First-principles data

Mo on Al's site in alpha-Al2O3 (space group R-3c) (charge +1, spin 1, about C1 symmetry, nucleus: Al with 6 O at 1.83 to 1.99 Å, 3.54 Å from the atom with the most spin, mean of 2 alike) was studied in PBEsol on HSE06 geometries (remark: the isotropic part lacks core polarization), where its isotropic ²⁷Al hyperfine coupling a equals 8.33 MHz and its axial ²⁷Al hyperfine coupling b (A∥ = a + 2b) equals 0.90 MHz. Iridium substituting for aluminum in wurtzite aluminium nitride (space group P63mc) (charge -2, spin 1, about C3v symmetry, nucleus: Al with 4 N at 1.84 to 1.92 Å, 2.76 Å from the atom with the most spin, mean of 3 alike) was studied in HSE06 (remark: the isotropic part lacks core polarization), where its isotropic ²⁷Al hyperfine coupling a equals -1.02 MHz and its axial ²⁷Al hyperfine coupling b (A∥ = a + 2b) equals 0.60 MHz.